Q: What does HSE06 hybrid DFT give for interstitial Hg in Na4HgP2 (space group R-3m)?
A: The E(+2/0) - E_VBM is 0.33 eV and the E_CBM - E(+2/0) is 1.25 eV.

Q: What does r2SCAN meta-GGA give for Ce5Cr2S12 (space group C2/m, No. 12)?
A: The average volume of cerium atoms by Bader partitioning is 19.2 Å3, the average volume of chromium atoms by Bader partitioning is 9.6 Å3 and the average volume of sulfur atoms by Bader partitioning is 27.4 Å3.

Task: estimate the HSE06 hybrid DFT result for a substitutional bismuth dopant complexed with a substitutional platinum dopant in diamond cubic silicon (space group Fd-3m, No. 227).
Answer: spin magnetic moment in the -1 charge state 0 Bohr magnetons

Q: What does r2SCAN meta-GGA give for Fe3Te3O9(TeO3) (space group P21/c)?
A: The antiferromagnetic transition temperature is 60 K, the T_MFA is 244 K, the magnon bandwidth is 29 meV, the largest spin-wave velocity is 7.9 km s⁻¹ and the lowest magnon velocity is 0.73 km s⁻¹.

Task: estimate the r2SCAN with spin–orbit coupling result for Hf2CuGe4 (space group Cmcm) (remark: The undoped crystal's own electrons and holes change the coefficient by 10 μV/K or more up to 10²¹ per cm³ at 300 K, up to 10²¹ at 600 K and up to 10²¹ at 900 K, and the second set's often at heavier doping and lower temperature too. Those values hang on the overlap, and on giving electrons and holes the same relaxation time).
Answer: intrinsic S at room temperature (DOS scattering model) -13 μV/K, intrinsic S at T = 600 K (DOS scattering model) -18 μV/K and intrinsic S at T = 900 K (DOS scattering model) -19 μV/K

Task: estimate the HSE06 with spin–orbit coupling result for In0.8125Ga0.1875As0.4375Sb0.5625/AlSb, coherently strained to (110)-oriented GaSb.
Answer: valence band lineup (In0.8125Ga0.1875As0.4375Sb0.5625 measured from AlSb) 0.302 eV and calculated energy gap of In0.8125Ga0.1875As0.4375Sb0.5625 0.171 eV

Q: What does r2SCAN meta-GGA give for Ca2Mn2O5 (space group Pbam, No. 55)?
A: The antiferromagnetic transition temperature is 350 K, the magnon bandwidth is 77 meV and the lowest magnon velocity is 17 km s⁻¹.
Experimentally, it has a Néel temperature of 350 K.

Q: What does r2SCAN with spin–orbit coupling give for Zr3Co2Ru (space group P4/mmm, No. 123)?
A: The MAE density is -0.025 MJ/m³ and the anisotropy energy E_ani is -0.0078 meV per magnetic atom.